Calculations on AlH(CH3)2* + TiCl4* -> AlH(CH3)2Cl* + TiCl3* on γ-TiAl(110) with Al termination with harmonic transition-state theory on RPBE//rev-vdW-DF2 (remark: a bond is so stretched that an adsorbate may be little more than its pieces; may include the slab's own magnetism) yield a 300 °C reverse rate constant per site at unit coverages, log10(k/s⁻¹) of 9.3. With harmonic transition-state theory on optB88-vdW//rev-vdW-DF2, we obtain for the reaction CH2NH* → CH2* + NH* on Si-terminated C49-TiSi2(021) (axes a < c < b) (remark: the same calculation in rev-vdW-DF2 missed its lab check on barriers) a 300 °C reverse rate constant per site at unit coverages, log10(k/s⁻¹) of -1.2 and a reactive sticking coefficient at 300 °C (log10) of 0.0.